r²SCAN run on In-site-doped InP (F-43m) with 3.1×10²⁰ Y atoms per cm³ (1.56% of that sublattice), periodic array of neutral dopants, at the undoped r2SCAN+rVV10 lattice, no spin-orbit coupling (remark: not checked against measurements) finished: number of itinerant carriers in the host bands per dopant = 0.00
r²SCAN run on Al-site-doped AlSb (F-43m) with 5.4×10²⁰ C atoms per cm³ (3.12% of that sublattice), periodic array of neutral dopants, at the undoped r2SCAN+rVV10 lattice, no spin-orbit coupling (remark: not checked against measurements; one dopant per cell can't show mixed charge states) finished: number of itinerant carriers in the host bands per dopant = 0.00
r²SCAN run on Y-substituted InP (F-43m, In-site dopant fraction 6.25%, dopant concentration 1.2×10²¹ cm⁻³), periodic array of neutral dopants, at the undoped r2SCAN+rVV10 lattice, no spin-orbit coupling (remark: not checked against measurements) finished: number of itinerant carriers in the host bands per dopant = 0.00
r²SCAN run on Ge-doped Zn2SnO4 (P4122) with 6.25% of the Sn sites substituted (7.7×10²⁰ cm⁻³), periodic array of neutral dopants, at the undoped r2SCAN lattice, no spin-orbit coupling (remark: not checked against measurements) finished: number of itinerant carriers in the host bands per dopant = 0.00
LAK on r²SCAN geometries run on In-site-doped InAs (F-43m) with 5.6×10²⁰ Y atoms per cm³ (3.12% of that sublattice), periodic array of neutral dopants, at the undoped r2SCAN+rVV10 lattice, no spin-orbit coupling (remark: not checked against measurements) finished: number of itinerant carriers in the host bands per dopant = 0.00
HSE06 on r²SCAN geometries run on c-SrTiO3:Ce (Pm-3m) with Ce_Ti on 6.25% of Ti sites, 1.0×10²¹ cm⁻³, periodic array of neutral dopants, at the undoped r2SCAN lattice, no spin-orbit coupling (remark: not checked against measurements; forms that distort the whole host were lower) finished: number of itinerant carriers in the host bands per dopant = 0.00, calculated minimum filled-to-empty band gap E_gap of the doped material across the Brillouin-zone sampling points = 3.410 eV
LAK on r²SCAN geometries run on AlN (P63mc) with Y on 2.78% of the Al sites (1.3×10²¹ cm⁻³), periodic array of neutral dopants, at the undoped r2SCAN lattice, no spin-orbit coupling (remark: not checked against measurements) finished: number of itinerant carriers in the host bands per dopant = 0.00
LAK on r²SCAN geometries run on c-SrTiO3:Hf (Pm-3m) with Hf_Ti on 6.25% of Ti sites, 1.0×10²¹ cm⁻³, periodic array of neutral dopants, at the undoped r2SCAN lattice, no spin-orbit coupling (remark: not checked against measurements; forms that distort the whole host were lower) finished: number of itinerant carriers in the host bands per dopant = 0.00
LAK on r²SCAN+rVV10 geometries run on 2H-MoS2 (P63/mmc) with Cl on 1% of the S sites (3.7×10²⁰ cm⁻³), bulk layered crystal, periodic array of neutral dopants, at the undoped r2SCAN+rVV10 lattice, site symmetry m, no spin-orbit coupling (remark: not checked against measurements; another form is close in energy, and other methods may prefer it; one dopant per cell can't show mixed charge states) finished: number of itinerant carriers in the host bands per dopant = 0.00
TASK on r²SCAN geometries run on InAs (F-43m) with N on 1.56% of the As sites (2.8×10²⁰ cm⁻³), periodic array of neutral dopants, at the undoped r2SCAN+rVV10 lattice, no spin-orbit coupling (remark: not checked against measurements) finished: number of itinerant carriers in the host bands per dopant = 0.00
r²SCAN run on β-Ga2O3 (space group C2/m) doped with 1.6×10²¹ cm⁻³ Se (4.17% substitution on the Ga sublattice), periodic array of neutral dopants, site beside 4 O, at the undoped r2SCAN lattice, site symmetry m, no spin-orbit coupling (remark: not checked against measurements; another form is close in energy, and other methods may prefer it; one dopant per cell can't show mixed charge states) finished: number of itinerant carriers in the host bands per dopant = 0.00
HSE06 on r²SCAN+rVV10 geometries run on 2H-WS2:Te (P63/mmc, 6.25% S-site substitution, [Te] = 2.3×10²¹ cm⁻³), bulk layered crystal, periodic array of neutral dopants, at the undoped r2SCAN+rVV10 lattice, no spin-orbit coupling (remark: not checked against measurements) finished: number of itinerant carriers in the host bands per dopant = 0.00, calculated intrinsic band gap of the host material = 1.576 eV
TASK on r²SCAN geometries run on AlAs (F-43m) with Ge on 1.56% of the Al sites (3.4×10²⁰ cm⁻³), periodic array of neutral dopants, at the undoped r2SCAN lattice, no spin-orbit coupling (remark: not checked against measurements; one dopant per cell can't show mixed charge states) finished: number of itinerant carriers in the host bands per dopant = 0.00
r²SCAN run on 4H-SiC (space group P6₃mc) with 1.56% of the Si atoms replaced by O (7.6×10²⁰ cm⁻³), periodic array of neutral dopants, site beside 4 C (hexagonal), at the undoped r2SCAN lattice, site symmetry m, no spin-orbit coupling (remark: not checked against measurements; another form is close in energy, and other methods may prefer it; one dopant per cell can't show mixed charge states) finished: number of itinerant carriers in the host bands per dopant = 0.00
HSE06 on r²SCAN geometries run on c-BN:Cd (F-43m) with Cd_B on 3.12% of B sites, 2.7×10²¹ cm⁻³, periodic array of neutral dopants, at the undoped r2SCAN lattice, no spin-orbit coupling (remark: not checked against measurements; one dopant per cell can't show mixed charge states) finished: number of itinerant carriers in the host bands per dopant = 0.00
TASK on r²SCAN geometries run on cubic ZnS (F-43m) with Ga on 1.56% of the Zn sites (4.0×10²⁰ cm⁻³), periodic array of neutral dopants, at the undoped r2SCAN lattice, no spin-orbit coupling (remark: not checked against measurements; one dopant per cell can't show mixed charge states) finished: number of itinerant carriers in the host bands per dopant = 0.00